Computed values

* Si substituting for Al at the metastable form of the coincidence interface of IrAl(110) with O-terminated α-quartz SiO2(0001), one solute atom per 1.27 nm², matched at 10:6 surface cells, rotated by 0°, SiO2 strained by 1.4% and -0.6%: RPBE (remark: the same calculation in r2SCAN missed its lab check; an idealized interface, with no sites tried inside the SiO2; the partner has distorted; the clean interface may be only metastable; the conductor would break within itself first; the fracture surfaces are metastable; the bare oxygen-rich face may have a lower form) effect of solute on work of separation, per solute atom, Rice-Wang (positive = cohesion-enhancing, negative = embrittling), IrAl-side fracture surface carrying the solute -0.45 eV
* cubic germanium [Fd-3m], vacancy-type Frank partial dislocation, Burgers vector 1/3⟨111⟩, line along ⟨110⟩, fault plane (111), core structure: 5/7 ring, with every atom fourfold, dipole array with cores 17 Å apart: DFT-r2SCAN (remark: not checked against measurements) coefficient of ln(R/rc) in the elastic energy per unit length 0.376 eV/Å, dislocation formation volume per unit length 2.0 Å³/Å
* tetragonal zirconium trialuminide [I4/mmm], (110) slab, outer planes as cut: Al4/Al2Zr2/Al4/Al2Zr2 at depths of 0.0/1.4/2.8/4.3 Å, axes: 4.0 × 4.0 × 17.3 Å: rev-vdW-DF2 (remark: not checked against measurements) surface energy σ (at mid-range chemical potentials) 1.4 J m-2, surface energy σ (Al-poor limit) 1.5 J m-2, surface energy σ (Al-rich limit) 1.3 J m-2
* F atom loss from gas-phase AsF2Br⁻ to give AsFBr⁻: ωB97M-V//ωB97X-D3(BJ) (remark: not checked against measurements; a ground state's spin is unsure) ΔE of dissociation at 0 K 4.54 eV
* reaction RhF6* + Si* → RhF5* + SiF* on Si-terminated MnP-type RhSi(011) (axes b < a < c): harmonic transition-state theory on r2SCAN+rVV10//rev-vdW-DF2 (remark: the same calculation in rev-vdW-DF2 missed its lab check on barriers; the path may rise further; a lower minimum lies just before the saddle; only an estimate, as no saddle converged) lg(kf/s⁻¹) at 200 °C, site-normalised, unit coverages 13.0, lg(kf/s⁻¹) at 300 °C, site-normalised, unit coverages 13.0, lg(kf/s⁻¹) at 400 °C, site-normalised, unit coverages 13.0
* an isolated pair of neutral Ge and Zr atoms, lowest electronic state found, relative to the separate atoms: scalar-relativistic PBE0 (remark: not checked against measurements) E_int at R = 0.7 Å 609.3 eV, E_int at R = 0.8 Å 364.7 eV, E_int at R = 0.9 Å 229.9 eV, E_int at R = 1 Å 148.9 eV, E_int at R = 1.1 Å 97.24 eV, E_int at R = 1.2 Å 63.54 eV
* C dangling bond (backed by three C) near the interface of SiO2 on diamond(111), 0.8 Å into the diamond from interface 2, total charge 0, reaction: C• + H2 → C-H + H: HISS + transition-state theory with a kT/h prefactor (remark: one path at one site in one model; not checked against measurements) log10 k_−1 (k_−1 in s⁻¹, reverse step, ZPE-corrected) at 125 °C 8.5, log10 k_−1 (k_−1 in s⁻¹, reverse step, ZPE-corrected) at 400 °C 10.6
* hexagonal ruthenium metal [P63/mmc], Rh_Ru at the unstable stacking fault along the 1/3[1-100] slip path on (0001): DFT-r2SCAN Bader charge of Rh at the site nearest the fault plane -0.24 e, nearest-neighbour distance of Rh at the site closest to the fault plane 2.642 Å, net atomic charge of Rh from Bader analysis, far from the fault -0.22 e, nearest-neighbor distance of Rh far from the fault 2.65 Å, ΔV_rel at a site remote from the fault plane 0.1 Å3
* cubic tantalum metal [Im-3m], free-standing [100] NW (diameter 1.06 nm), 16-atom repeat unit, axial transport at 300 K: RPBE on rescaled r2SCAN geometries (remark: not checked against measurements; run without spin, though it may be magnetic) ballistic conductance G with a rigid -0.2 eV shift of the Fermi level 10.9 G₀, ballistic conductance G with a rigid -0.1 eV shift of the Fermi level 8.72 G₀, ballistic conductance G with a rigid +0.1 eV shift of the Fermi level 15.6 G₀, ballistic conductance G with a rigid +0.2 eV shift of the Fermi level 16.0 G₀
* amorphous Si3N4 with 4.3 NH2 and 4.3 NH per nm², reaction N-H* + HfCl4 → N-HfCl3* + HCl at a full inhibitor layer of butanoic acid (bound by nPrCOOH + NH2* → C4H7O2* + NH3; 4.3 per nm²), less one molecule per cell,, 1.16 nm² cell, gas at 10 Pa: transition-state theory on optB88-vdW//r2SCAN+rVV10 (remark: not checked against measurements; its edge-sharing tetrahedra may be unusually reactive; one patch of a glass that a learned potential made; the slab has a lower form; with estimated vibrations) log10(net TOF / s⁻¹) at 150 °C, without competing reactions -6.5, log10(net TOF / s⁻¹) at 250 °C, without competing reactions -2.8, log10(net TOF / s⁻¹) at 350 °C, without competing reactions -1.9
* alpha-quartz silicon dioxide, Ir incorporated on the Si sublattice, charge 0, spin 3/2, about C1 symmetry, nucleus: Ir with 4 O at 1.84 to 1.86 Å, part of the defect and with the most spin: DFT-HSE06 spin density integrated over the atom's Voronoi cell 1.904 electrons, site-projected net spin of s character (PAW sphere) 0.105 electrons, l = 1 component of the spin population in the atom's PAW sphere 0.017 electrons, integrated d spin density inside the atomic PAW sphere 1.882 electrons, Nf↑ − Nf↓ in the atom's PAW sphere 0.001 electrons
* gas-phase reaction TaF4(NH2) → TaF4 + NH2: CCSD(T)//PBE0-D3(BJ) (remark: not checked against measurements) DH_298 (bond dissociation enthalpy) 411.2 kJ mol⁻¹
* amorphous indium gallium zinc oxide with an atomic ratio of In:Ga:Zn = 2:1:2, In atom (neighbours O at 2.07, 2.08, 2.14, 2.27 and 2.29 Å; nearest metal Ga at 3.00 Å; 5.42 Å from the defect) at an O vacancy (charge +1; the missing O was bonded to 2 In, 1 Ga and 1 Zn; nearest metals Ga at 1.8 Å, Zn at 1.9 Å, In at 2.7 Å, In at 2.8 Å and Zn at 3.3 Å): HSE06 on r2SCAN geometries (remark: not checked against measurements; a learned potential made the glass; this method's Ga and In couplings were 30 to 70% too small in two measured radicals; the isotropic part lacks core polarization; this form is never the stable one in HSE06) a_iso(¹¹⁵In) 32.9 MHz, ¹¹⁵In hyperfine interaction along the principal axis of weakest coupling 32.2 MHz, principal ¹¹⁵In hyperfine coupling constant of intermediate magnitude 32.7 MHz, principal ¹¹⁵In hyperfine coupling constant of greatest magnitude 33.8 MHz
* Si dangling bond back-bonded to three O atoms near the SiO2/Si(001) interface, 3.1 Å into the amorphous SiO2 from interface 1, total charge 0, reaction: Si• + H2 → Si-H + H: HISS (remark: one path at one site in one model; the same calculation in HSE06 missed its lab check) relative energy of the initial state (zero: separated neutral dangling bond and H2 gas molecule) -0.01 eV, energy at the top of the minimum-energy path relative to the unreacted neutral dangling bond and isolated H2 0.47 eV, ΔE(∞), reactants and products each at infinite separation 0.18 eV
* cubic rhodium aluminide [Pm-3m], Al-rich by 0.2 at.%: r2SCAN + transition-state theory with r2SCAN vibrations (remark: this method missed its lab check on diffusion in compounds; a lower path may exist) Ea of the formula-unit net-transport diffusivity (not tracer) at 300 °C 3.89 eV, lg(D/(cm²/s)) for net, non-tracer transport of entire formula units, T = 100 °C -53.7, lg(D/(cm²/s)) for net, non-tracer transport of entire formula units, T = 300 °C -35.3, lg(D/(cm²/s)) for net, non-tracer transport of entire formula units, T = 400 °C -30.3, Arrhenius prefactor of the formula-unit diffusivity for net mass transport, non-tracer 0.07 cm²/s, activation volume ΔV* of the net-transport diffusion coefficient of complete formula units (not a tracer coefficient) 1.70 atomic volumes
* In_6 on α-Al2O3(0001) with 15.3 μ-OH per nm² (hydroxylated surface), lowest-energy geometry found, no chemical reaction with the support: HSE06+D3(BJ)//r2SCAN+rVV10 (remark: the same calculation in r2SCAN+rVV10 missed its lab check; the flat form isn't level) binding energy per atom relative to isolated adatoms (positive = bound) 0.73 eV, binding energy per atom relative to free atoms (positive = bound) 1.83 eV, energy to split into supported clusters of 4 and 2 atoms 1.31 eV
* vitreous Si4O5N2, reaction Si-N + H2O → Si-OH + H-N of one molecule with one Si-N bond, at one 1.84 Å bond picked for a low transition state and for a low product, with the attacked Si bonded to 3 O and 1 N, and the leaving N to 3 Si at angles of 110° and 142° to the bond: r2SCAN on r2SCAN+rVV10 geometries (remark: the same calculation in r2SCAN+rVV10 missed its lab check on reaction energies; a learned potential made the glass) energy change on reaction, starting from the free gas and the gas-free glass (negative when favoured) -2.39 eV
* free-standing ZrO2 slab (parent phase: tetragonal P42/nmc, orientation: (110), cation layers: 6), hkl in the 3.6 × 3.6 × 5.2 Å cell setting, 2 HCl/26 Å² adsorbed on each face: one-shot HSE06 on r2SCAN+rVV10 orbitals and geometries (remark: not checked against measurements; it may have no barrier to the lower form; sensitive to the arrangement of H; only metastable; the k-mesh can miss a band edge) EA (bulk band edge, mean of both faces) 3.90 eV
* Sc-doped tetragonal (P42/nmc) Hf0.25Zr0.75O2 with Sc on 6.25% of cation sites and compensating vacancies on 1.56% of O sites, relaxed lattice parameters and positions (zero stress), one Zr23Hf7Sc2O63 SQS, no configurational averaging: r2SCAN+rVV10 (remark: this method missed its lab check) mean static dielectric constant at fixed strain 45.6, lowest principal static dielectric constant at constant strain 19.2, intermediate principal component of the static permittivity tensor (clamped) 57.8, highest principal static relative permittivity at constant strain 59.9
* gas-phase dissociation Co(allyl)(CO)3⁻ (rearranged) → Co(CO)3 + allyl⁻: ωB97M-V//ωB97X-D3(BJ) (remark: not checked against measurements; the double hybrid and the other functionals disagree) ΔE of dissociation at 0 K 2.27 eV
* gas-phase ion-pair formation e⁻ + As(OEt)3 → As(OEt)2⁺ + OEt⁻ + e⁻: ωB97M-V//ωB97X-D3(BJ) (remark: not checked against measurements) thermodynamic energy threshold E_thr at 0 K 8.44 eV
* dissociative ionization of gaseous CH3 into CH2 + H⁺ + 2 e⁻ by electron impact: B2GP-PLYP-D3(BJ)//ωB97X-D3(BJ) (remark: not checked against measurements) thermodynamic energy threshold E_thr at 0 K 18.24 eV
* Te_Ga defect in a free-standing GaTe monolayer: dielectric-dependent range-separated hybrid r2SCAN (remark: such values missed their lab check) donor level (+/0) above Ev 0.71 eV, donor level (+/0) below Ec 2.13 eV, charge-state transition energy E(+1/0) on the absolute vacuum scale -5.38 eV, acceptor level (0/-) above Ev 1.46 eV, acceptor level (0/-) below Ec 1.38 eV, charge-state transition energy E(0/-1) on the absolute vacuum scale -4.63 eV
* Ruddlesden-Popper form of Ca2HfO4, Pbca (No. 61), (001) film strained biaxially by +2%, axes of the Ruddlesden-Popper aristotype cell, a ≤ b: r2SCAN+rVV10 (remark: this method missed its lab check; r2SCAN+rVV10 missed a lab check of how strain shifts anatase's soft mode) frequency of the a-polarised soft phonon 207 cm-1, frequency of the b-polarised soft phonon 207 cm-1, frequency of the c-polarised soft phonon 182 cm-1, ratio of the soft-mode dielectric strength to the ionic permittivity along a 0.12, fraction of the b-axis ionic permittivity due to the soft mode 0.12, soft-mode fraction of the ionic dielectric constant along c 0.19
* HiPr-amd adsorbed on Co/Si-terminated CoSi(100), HiPr-amd: N,N'-diisopropylacetamidine: rev-vdW-DF2 change in zero-point vibrational energy (ZPVE) upon adsorption 0.02 eV, net QTAIM charge on the adsorbate -0.67 e, ΔWF on adsorption, 1.56 nm² per adsorbate -1.07 eV, highest-frequency harmonic mode of the adsorbate 3325 cm-1
* amorphous InGaZnO4, O atom (bonded to 1 In, 2 Ga and 1 Zn; 3.53 Å from the defect) at interstitial H (charge +1; as a hydroxyl; nearest metals In at 2.5 Å, In at 2.7 Å, Ga at 2.7 Å, Ga at 2.9 Å and In at 3.1 Å): DFT-r2SCAN (remark: not checked against measurements; a learned potential made the glass; without the cell's charged background, about 0.2 eV higher per unit of positive charge; with the core hole its sign may differ) initial-state contribution to the O 1s binding energy shift from the average over O atoms in the defect-free film 0.47 eV, initial-state O 1s core-level shift (CLS) from the same atom's binding energy in the pristine structure -0.07 eV
* pristine m-WO3(001), ordered monolayer of the amine C18H39N (R-NH2 → RNH2*, R = octadecyl), coverage 3.69 molecules nm⁻², 2 per surface cell: r2SCAN+rVV10 on rev-vdW-DF2 geometries (remark: not checked against measurements) per-molecule reaction energy ΔEr (from the uncoated surface and gaseous reactant, ΔEr < 0 favorable) -3.07 eV
* amorphous indium gallium zinc oxide with an atomic ratio of In:Ga:Zn = 3:1:1, O atom (bonded to 3 In and 1 Ga; 3.41 Å from the defect) at an O vacancy holding two H (charge +2; as one H on metal and a hydroxyl; the missing O was bonded to 2 In and 2 Zn; nearest metals In at 2.0 Å, Zn at 2.2 Å, In at 2.4 Å, Zn at 2.7 Å and Zn at 3.1 Å): DFT-r2SCAN (remark: not checked against measurements; a learned potential made the glass; without the cell's charged background, about 0.2 eV higher per unit of positive charge; with the core hole its sign may differ) initial-state contribution to the O 1s binding energy shift from the average over O atoms in the defect-free film -0.05 eV, initial-state O 1s core-level shift (CLS) from the same atom's binding energy in the pristine structure 0.09 eV
* bilayer of α-In2Se3 (fourfold side down) on α-In2Se3 (fourfold side up) midway between AcBbA BaAcB and AcBbA CbBaC stacking, atomic planes listed from the bottom, A/B/C for anions and a/b/c for cations: r2SCAN+rVV10 (remark: not checked against measurements) energy relative to AcBbA BaAcB stacking 19.29 meV per unit cell, d_int (distance between the layers' facing atomic planes) 3.275 Å
* Si–N scission of a water-solvated silicon nitride cluster (Si(NH2)2(OH)-NHSiH3) by HF in combination with the H3O⁺ cation, 3 further explicit waters, etchant at 1 mol/L, its parts already together, a second alternative to the lowest path found, associative path: ωB97M-V/C-PCM//B3LYP-D4 (remark: this method missed its lab check; ωB97M-V's Si-N barriers are far below those from measured etch rates) effective activation Gibbs energy at 25 °C (maximum rise above the lowest preceding minimum, reactants included) 40.5 kJ mol⁻¹
* NiSi(010) (clean surface, Pnma indexing, b = shortest axis), surface Ni atom (bonded to H and 4 Si, and to Al of the adsorbate; 0.1 Å above the adsorbate-free surface's top heavy atom) beside reacted AlH3(NMe3) (split into C3H11AlN (on Ni and Si) and H (on Si)), surface coverage 0.89 nm⁻²: PBEsol ΔSCF on r2SCAN+rVV10 geometries (remark: its lab check passed, but had no case like this; the thin slab distorts; the surface is metastable, as it has a lower form; its calibration, in a metal, may not carry over; other products may be lower) BE(Ni 2p3/2) relative to the Fermi edge with single-line experimental calibration 853.50 eV
* gas-phase dissociative ionization e⁻ + Si(NMe2)(OEt) → Si(NMe2) + OEt⁺ (rearranged) + 2 e⁻: PBE0-D3(BJ)//ωB97X-D3(BJ) (remark: not checked against measurements) thermodynamic energy threshold E_thr at 0 K 10.71 eV